crystal  symmetry  case  theory  remark  ω_max(Γ) [cm^-1]
rhombohedral PbLu₂I₂  R3̄m, No. 166  biaxially strained by -0.75% in the (0001) plane  r2SCAN+D3(BJ)  without LO-TO splitting  143
rhombohedral Al₂Hf₃B₄  R32, No. 155  +1.6% [11̄00] uniaxial strain, lateral dimensions fixed  PET-OMAD-S (machine-learned potential)  without LO-TO splitting  718
InGaAl2P4  Amm2  -  DFT (PBEsol)  without LO-TO splitting  433
orthorhombic SnHgCd₂S₄  Pmm2, No. 25  in the unit cell of Cd₂HgZnS₄  DFT (PBEsol)  without LO-TO splitting  334
rhombohedral Cd₃MgS₂Se₂  R3m, No. 160  in the unit cell of MgPb₃S₂Se₂  DFT (r2SCAN)  without LO-TO splitting  269
tetragonal HfS  I4₁md, No. 109  -3% biaxial strain in (001), no Poisson relaxation  BEEF-vdW  without LO-TO splitting  378
In4AsP3  Cm  -  DFT (r2SCAN)  without LO-TO splitting  323
rhombohedral AlZn₃Mg₂  R3̄m, No. 166  -  DFT (r2SCAN)  without LO-TO splitting  354
orthorhombic ScZrY₂P₂  Immm, No. 71  biaxially strained by +1.6% in the (001) plane  DFT (PBEsol)  without LO-TO splitting  270
cubic Al₄NbLa  F4̄3m, No. 216  in the unit cell of ScNbAl₄  DFT (PBEsol)  without LO-TO splitting  520
hcp Ar  P63/mmc  at 8 GPa  r2SCAN+D3(BJ)  without LO-TO splitting  209
rhombohedral CdSbSe₃  R3̄, No. 148  -  DFT (LDA)  without LO-TO splitting  244
In5GaP5Sb  Pmm2  -  DFT (r2SCAN)  without LO-TO splitting  335
KI2  C2/m  -  DFT (PBEsol)  without LO-TO splitting  166
cubic BNbO₄  F4̄3m, No. 216  biaxially strained by -1% in the (001) plane  r2SCAN+D3(BJ)  without LO-TO splitting  1149
tetragonal AlGa₃La  I4mm, No. 107  -  hybrid DFT (HSE06)  without LO-TO splitting  330
rhombohedral AlLaO₃  -  biaxially strained by -3% in the (0001) plane  SG4  without LO-TO splitting  821
orthorhombic W₂Ta  Cmcm, No. 63  in the unit cell of TaNb₂  DFT (r2SCAN)  without LO-TO splitting  177
SnGe  P3m1  at 3 GPa  DFT (LDA)  without LO-TO splitting  253
monoclinic TiHfS₄  C2/c, No. 15  -  r2SCAN+rVV10  without LO-TO splitting  347
trigonal NiRu₃Mo₂  P3m1, No. 156  -  DFT (r2SCAN)  without LO-TO splitting  250
SrB2SiO6  R-3  on the lattice of CaB2SiO6  DFT (PBEsol)  without LO-TO splitting  1309
MoNiAl2  Fm-3m  -  AM05  without LO-TO splitting  336
tetragonal InPb₂O₃F  P4/nmm, No. 129  -  DFT (PBEsol)  without LO-TO splitting  635